## Si-doped layered hexagonal AlN with charge-compensating cation vacancies (Si on 6.25%, vacancies on 2.08% of cation sites), layers held flat, fully relaxed, single Al₄₄Si₃N₄₈ SQS
r2SCAN meta-GGA results
remark: not checked against measurements
energy relative to the wurtzite phase: 227.3 meV per formula unit

## rs-Ga₀.₇₅Sc₀.₂₅N with 2.08 cation% In, fully relaxed, single Ga₃₅Sc₁₂InN₄₈ SQS
HSE06 on r2SCAN+rVV10 geometries results
remark: the same calculation in r2SCAN+rVV10 missed its lab check
energy relative to the wurtzite phase: 534.1 meV per formula unit

## zinc-blende-type GaN alloyed with Zn and Nb at cation fractions of 25% and 12.5%, respectively, fully relaxed, single Ga₃₀Zn₁₂Nb₆N₄₈ SQS
r2SCAN meta-GGA results
remark: not checked against measurements
energy relative to the wurtzite phase: 42.0 meV per formula unit

## rock salt GaN with Sc on 16.7% of the cation sites, stress-free, one quasi-random Ga40Sc8N48 cell
DFT (PBEsol) results
remark: the same calculation in r2SCAN+rVV10 missed its lab check
energy relative to the wurtzite phase: 580.9 meV per formula unit

## rs-Al₀.₆₇Sc₀.₃₃N with 12.5 cation% Gd, fully relaxed, single Al₂₆Sc₁₆Gd₆N₄₈ SQS
HSE06 on r2SCAN+rVV10 geometries results
remark: the same calculation in r2SCAN+rVV10 missed its lab check
energy relative to the wurtzite phase: 182.5 meV per formula unit

## rock salt AlN with Sc on 20.8% of the cation sites, stress-free, one quasi-random Al38Sc10N48 cell
HSE06 on r2SCAN+rVV10 geometries results
remark: the same calculation in r2SCAN+rVV10 missed its lab check
energy relative to the wurtzite phase: 180.8 meV per formula unit

## rock salt Al0.67Sc0.33N with Gd on 16.7% of the cation sites, stress-free, one quasi-random Al24Sc16Gd8N48 cell
r2SCAN meta-GGA results
remark: the same calculation in r2SCAN+rVV10 missed its lab check
energy relative to the wurtzite phase: 181.7 meV per formula unit

## zinc blende GaN with Sr on 8.33% of the cation sites and Ti on 8.33% of the cation sites, stress-free, one quasi-random Ga40Sr4Ti4N48 cell
DFT (PBEsol) results
remark: not checked against measurements
energy relative to the wurtzite phase: 13.4 meV per formula unit